Within r2SCAN meta-GGA, Ti4CuH5 (I-4m2) is found to have a net spin moment of 0.00 μB per atom.